First-principles data

Formula	System	Functional	Remark	Result
amorphous mixed oxide of indium, gallium and zinc in the atomic proportions 2:1:1	nearest metal to an H on metal at an O vacancy holding one H (charge +1)	HSE06 on r2SCAN geometries	such values missed their lab check; a learned potential made the glass; some sites include a lasting rearrangement of the glass	average magnitude of C_Q(⁶⁷Zn) over 6 such Zn sites 21.9 MHz; unsigned ⁶⁷Zn QCC (C_Q), min. over 6 Zn sites 16.3 MHz; 6-site maximum of the magnitude of C_Q = eQV_zz/h for Zn-67 where the atom in question is Zn 33.2 MHz; site-to-site variation in the absolute ⁶⁷Zn quadrupole coupling constant C_Q (1σ, 6 zinc sites) 6.0 MHz
amorphous mixed oxide of indium, gallium and zinc in the atomic proportions 4:2:3	metal with a share of the trapped electrons at an O vacancy holding one H (charge -1; with two electrons trapped on metals)	r2SCAN meta-GGA	such values missed their lab check; a learned potential made the glass; most sites may ionize in a larger cell; most sites are probably less stable than at charge +1	average magnitude of C_Q(⁶⁷Zn) over 4 such Zn sites 17.2 MHz; unsigned ⁶⁷Zn QCC (C_Q), min. over 4 Zn sites 12.9 MHz; 4-site maximum of the magnitude of C_Q = eQV_zz/h for Zn-67 where the atom in question is Zn 26.4 MHz; site-to-site variation in the absolute ⁶⁷Zn quadrupole coupling constant C_Q (1σ, 4 zinc sites) 6.2 MHz
a-Ga-Zn-O (cation ratio Ga:Zn = 1:1)	metal with a share of the trapped electrons at interstitial H (charge -1; with two electrons trapped on metals)	HSE06 on r2SCAN geometries	such values missed their lab check; a learned potential made the glass; some sites may ionize in a larger cell; most sites include a lasting rearrangement of the glass; most sites are probably less stable than at charge +1	average magnitude of C_Q(⁶⁷Zn) over 10 such Zn sites 22.7 MHz; unsigned ⁶⁷Zn QCC (C_Q), min. over 10 Zn sites 13.5 MHz; 10-site maximum of the magnitude of C_Q = eQV_zz/h for Zn-67 where the atom in question is Zn 40.9 MHz; site-to-site variation in the absolute ⁶⁷Zn quadrupole coupling constant C_Q (1σ, 10 zinc sites) 8.7 MHz; mean abs(C_Q) of ⁷¹Ga for 6 sites with Ga as that atom 26.6 MHz; minimum absolute ⁷¹Ga quadrupolar coupling constant C_Q among 6 sites where that atom is Ga 20.5 MHz
amorphous InGaZnO4 (cooled at 270 K/ps)	metal with a share of the trapped electrons at an O vacancy holding one H (charge -1; with two electrons trapped on metals)	HSE06 on r2SCAN geometries	such values missed their lab check; a learned potential made the glass; most sites may ionize in a larger cell; most sites include a lasting rearrangement of the glass; most sites are probably less stable than at charge +1	average magnitude of C_Q(⁶⁷Zn) over 9 such Zn sites 24.1 MHz; unsigned ⁶⁷Zn QCC (C_Q), min. over 9 Zn sites 15.0 MHz; 9-site maximum of the magnitude of C_Q = eQV_zz/h for Zn-67 where the atom in question is Zn 44.3 MHz; site-to-site variation in the absolute ⁶⁷Zn quadrupole coupling constant C_Q (1σ, 9 zinc sites) 10.2 MHz
a-Ga-Zn-O (cation ratio Ga:Zn = 1:2)	metal with a share of the trapped electrons at an O vacancy holding one H (charge -1; with two electrons trapped on metals)	r2SCAN meta-GGA	such values missed their lab check; a learned potential made the glass; some sites may ionize in a larger cell; some sites include a lasting rearrangement of the glass; most sites are probably less stable than at charge +1	average magnitude of C_Q(⁶⁷Zn) over 6 such Zn sites 22.9 MHz; unsigned ⁶⁷Zn QCC (C_Q), min. over 6 Zn sites 13.1 MHz; 6-site maximum of the magnitude of C_Q = eQV_zz/h for Zn-67 where the atom in question is Zn 43.8 MHz; site-to-site variation in the absolute ⁶⁷Zn quadrupole coupling constant C_Q (1σ, 6 zinc sites) 10.9 MHz
a-In-Zn-O (cation ratio In:Zn = 1:5)	metal with a share of the trapped electrons at an O vacancy (charge 0)	r2SCAN meta-GGA	such values missed their lab check; a learned potential made the glass; some sites may ionize in a larger cell	average magnitude of C_Q(⁶⁷Zn) over 9 such Zn sites 17.7 MHz; unsigned ⁶⁷Zn QCC (C_Q), min. over 9 Zn sites 9.3 MHz; 9-site maximum of the magnitude of C_Q = eQV_zz/h for Zn-67 where the atom in question is Zn 41.1 MHz; site-to-site variation in the absolute ⁶⁷Zn quadrupole coupling constant C_Q (1σ, 9 zinc sites) 9.4 MHz
amorphous mixed oxide of indium, gallium and zinc in the atomic proportions 1:1:4	nearest metal to an H on metal at an O vacancy holding one H (charge -1; with two electrons trapped on metals)	LAK on r2SCAN geometries	such values missed their lab check; a learned potential made the glass; most sites may ionize in a larger cell; some sites include a lasting rearrangement of the glass; most sites are probably less stable than at charge +1	average magnitude of C_Q(⁶⁷Zn) over 8 such Zn sites 17.6 MHz; unsigned ⁶⁷Zn QCC (C_Q), min. over 8 Zn sites 6.9 MHz; 8-site maximum of the magnitude of C_Q = eQV_zz/h for Zn-67 where the atom in question is Zn 33.3 MHz; site-to-site variation in the absolute ⁶⁷Zn quadrupole coupling constant C_Q (1σ, 8 zinc sites) 8.2 MHz; mean abs(C_Q) of ⁷¹Ga for 4 sites with Ga as that atom 15.7 MHz; minimum absolute ⁷¹Ga quadrupolar coupling constant C_Q among 4 sites where that atom is Ga 12.7 MHz
amorphous mixed oxide of indium, gallium and zinc in the atomic proportions 2:1:3	metal atom (of those within 4 Å) whose 1s level changes most at an O vacancy (charge +2)	HSE06 on r2SCAN geometries	such values missed their lab check; a learned potential made the glass; some sites include a lasting rearrangement of the glass	average magnitude of C_Q(⁶⁷Zn) over 4 such Zn sites 35.8 MHz; unsigned ⁶⁷Zn QCC (C_Q), min. over 4 Zn sites 17.6 MHz; 4-site maximum of the magnitude of C_Q = eQV_zz/h for Zn-67 where the atom in question is Zn 56.2 MHz; site-to-site variation in the absolute ⁶⁷Zn quadrupole coupling constant C_Q (1σ, 4 zinc sites) 15.8 MHz
amorphous mixed oxide of indium, gallium and zinc in the atomic proportions 1:2:1	nearest metal to an H on metal at interstitial H (charge -1)	HSE06 on r2SCAN geometries	such values missed their lab check; a learned potential made the glass; most sites include a lasting rearrangement of the glass; most sites probably have a lower form	average magnitude of C_Q(⁶⁷Zn) over 8 such Zn sites 24.2 MHz; unsigned ⁶⁷Zn QCC (C_Q), min. over 8 Zn sites 13.0 MHz; 8-site maximum of the magnitude of C_Q = eQV_zz/h for Zn-67 where the atom in question is Zn 37.0 MHz; site-to-site variation in the absolute ⁶⁷Zn quadrupole coupling constant C_Q (1σ, 8 zinc sites) 8.0 MHz; mean abs(C_Q) of ⁷¹Ga for 5 sites with Ga as that atom 21.2 MHz; minimum absolute ⁷¹Ga quadrupolar coupling constant C_Q among 5 sites where that atom is Ga 9.4 MHz
amorphous In-Ga-Zn oxide (In:Ga:Zn = 1:3:6)	nearest metal to an H on metal at interstitial H (charge -1)	r2SCAN meta-GGA	such values missed their lab check; a learned potential made the glass; some sites include a lasting rearrangement of the glass; most sites probably have a lower form	average magnitude of C_Q(⁶⁷Zn) over 9 such Zn sites 17.2 MHz; unsigned ⁶⁷Zn QCC (C_Q), min. over 9 Zn sites 10.8 MHz; 9-site maximum of the magnitude of C_Q = eQV_zz/h for Zn-67 where the atom in question is Zn 27.9 MHz; site-to-site variation in the absolute ⁶⁷Zn quadrupole coupling constant C_Q (1σ, 9 zinc sites) 5.3 MHz; mean abs(C_Q) of ⁷¹Ga for 7 sites with Ga as that atom 19.9 MHz; minimum absolute ⁷¹Ga quadrupolar coupling constant C_Q among 7 sites where that atom is Ga 13.5 MHz
a-Ga-Zn-O (cation ratio Ga:Zn = 1:5)	metal with a share of the trapped electrons at interstitial H (charge -1; with two electrons trapped on metals)	LAK on r2SCAN geometries	such values missed their lab check; a learned potential made the glass; some sites may ionize in a larger cell; most sites include a lasting rearrangement of the glass; most sites are probably less stable than at charge +1	average magnitude of C_Q(⁶⁷Zn) over 12 such Zn sites 27.5 MHz; unsigned ⁶⁷Zn QCC (C_Q), min. over 12 Zn sites 16.2 MHz; 12-site maximum of the magnitude of C_Q = eQV_zz/h for Zn-67 where the atom in question is Zn 40.2 MHz; site-to-site variation in the absolute ⁶⁷Zn quadrupole coupling constant C_Q (1σ, 12 zinc sites) 9.4 MHz; size of the quadrupole coupling C_Q of ⁶⁷Zn (mean over the 3 sites where it's bonded to 2 O) 39.8 MHz; size of the quadrupole coupling C_Q of ⁶⁷Zn (mean over the 9 sites where it's bonded to 3 O) 23.3 MHz
amorphous mixed oxide of indium, gallium and zinc in the atomic proportions 5:1:3	nearest metal to an H on metal at interstitial H (charge -1)	LAK on r2SCAN geometries	such values missed their lab check; a learned potential made the glass; some sites include a lasting rearrangement of the glass; most sites probably have a lower form	average magnitude of C_Q(⁶⁷Zn) over 7 such Zn sites 19.3 MHz; unsigned ⁶⁷Zn QCC (C_Q), min. over 7 Zn sites 8.5 MHz; 7-site maximum of the magnitude of C_Q = eQV_zz/h for Zn-67 where the atom in question is Zn 33.2 MHz; site-to-site variation in the absolute ⁶⁷Zn quadrupole coupling constant C_Q (1σ, 7 zinc sites) 8.7 MHz; size of the quadrupole coupling C_Q of ⁶⁷Zn (mean over the 3 sites where it's bonded to 3 O and 1 H) 15.4 MHz; size of the quadrupole coupling C_Q of ⁶⁷Zn (mean over the 4 sites where it's bonded to 4 O and 1 H) 22.2 MHz
a-In-Zn-O (cation ratio In:Zn = 1:2)	metal atom (of those within 4 Å) whose 1s level changes most at interstitial H (charge +1)	r2SCAN meta-GGA	such values missed their lab check; a learned potential made the glass; some sites aren't minima in HSE06; some sites include a lasting rearrangement of the glass	average magnitude of C_Q(⁶⁷Zn) over 4 such Zn sites 23.4 MHz; unsigned ⁶⁷Zn QCC (C_Q), min. over 4 Zn sites 16.4 MHz; 4-site maximum of the magnitude of C_Q = eQV_zz/h for Zn-67 where the atom in question is Zn 33.0 MHz; site-to-site variation in the absolute ⁶⁷Zn quadrupole coupling constant C_Q (1σ, 4 zinc sites) 7.6 MHz
a-Ga-Zn-O (cation ratio Ga:Zn = 2:1)	metal atom (of those within 4 Å) whose 1s level changes most at an O vacancy (charge +2)	LAK on r2SCAN geometries	such values missed their lab check; a learned potential made the glass; some sites include a lasting rearrangement of the glass	average magnitude of C_Q(⁶⁷Zn) over 4 such Zn sites 30.9 MHz; unsigned ⁶⁷Zn QCC (C_Q), min. over 4 Zn sites 24.6 MHz; 4-site maximum of the magnitude of C_Q = eQV_zz/h for Zn-67 where the atom in question is Zn 47.7 MHz; site-to-site variation in the absolute ⁶⁷Zn quadrupole coupling constant C_Q (1σ, 4 zinc sites) 11.3 MHz
a-In-Zn-O (cation ratio In:Zn = 1:3)	metal with a share of the trapped electrons at an O vacancy (charge 0)	LAK on r2SCAN geometries	such values missed their lab check; a learned potential made the glass; some sites may ionize in a larger cell; some sites aren't minima in HSE06; some sites include a lasting rearrangement of the glass	average magnitude of C_Q(⁶⁷Zn) over 8 such Zn sites 18.4 MHz; unsigned ⁶⁷Zn QCC (C_Q), min. over 8 Zn sites 11.4 MHz; 8-site maximum of the magnitude of C_Q = eQV_zz/h for Zn-67 where the atom in question is Zn 38.3 MHz; site-to-site variation in the absolute ⁶⁷Zn quadrupole coupling constant C_Q (1σ, 8 zinc sites) 8.6 MHz